Calculated properties

## Si₃N₄, primary N recoil, beta-Si₃N₄ lattice, 182 atoms, 0 K, site with 3 Si nearest neighbours and on no triad axis, [0.21 -0.78 0.57 1] knock-on at 27° to an outgoing bond vector, extrapolating to pass 0.8 Å from a Si site after 1.5 Å, single run at recoil energy 24.8 eV
r2SCAN molecular dynamics results
PKA displacement magnitude Δr(t = 25.95 fs): 2.20 Å
PKA displacement magnitude Δr(t = 39.89 fs): 2.43 Å
PKA displacement magnitude Δr(t = 60.31 fs): 2.38 Å
PKA displacement magnitude Δr(t = 87.08 fs): 2.68 Å
PKA displacement magnitude Δr(t = 130.41 fs): 2.94 Å
PKA displacement magnitude Δr(t = 194.42 fs): 2.70 Å

## SiGe (F-43m), primary Ge recoil, primary knock-on atom with 4 bonds to Si, given 22.6 eV of kinetic energy along [-0.2 -1 -0.57], 29° from head-on with a bonded neighbor, aimed 1.2 Å wide of the Si atom 2.1 Å ahead, one 144-atom simulation at 0 K
r2SCAN molecular dynamics results
PKA displacement magnitude Δr(t = 5.69 fs): 0.44 Å
PKA displacement magnitude Δr(t = 8.73 fs): 0.66 Å
PKA displacement magnitude Δr(t = 11.95 fs): 0.88 Å
PKA displacement magnitude Δr(t = 17.38 fs): 1.21 Å
PKA displacement magnitude Δr(t = 26.29 fs): 1.66 Å
PKA displacement magnitude Δr(t = 40.17 fs): 2.29 Å